First-principles data

Crystal	Space group	Case	Functional	Remark	CBM effective mass [m0]
ScAlO3	R32	-	DFT (PBE)	doubtful	1.89
Ca4BiSbO	Cmcm	-	DFT (PBE)	-	0.22
SnPtS2Se2	C2/m	sheet, 1-layer	r2SCAN+rVV10+SOC	-	0.53
Ge2SeTe	Pmc21	-	r2SCAN+rVV10	doubtful: two programs disagree under rev-vdW-DF2	0.24
AlInGa4As6	Cm	-	PBEsol+D3(BJ)	-	0.03
Sn4TeS3Se4	P3m1	sheet, 1 layer	revPBE+D3(BJ)	-	0.33
TaVW2O11	R3m	-	DFT-LDA	-	0.72
Ga2AsBr	Pmn21	-	rev-vdW-DF2	doubtful	0.23
SnGe2SiO8	P2	-	DFT (PBE)	-	0.20
In5GaAs2P4	P1	-	DFT (PBEsol)	-	0.03
SnGeSi4	P3m1	-	r2SCAN meta-GGA	-	0.30
W2S3Se	Cm	sheet, 1-layer	PBE+D3(BJ)	doubtful	0.42
CdI2-type MgI2	P-3m1	-	r2SCAN+D3(BJ)	-	0.48
SnGeSi8C10	P1	-	WC	doubtful	0.30
K3NaTe2	P-4m2	-	SCAN	-	0.29
PbSeO3	P21/m	-	r2SCAN+rVV10	-	0.54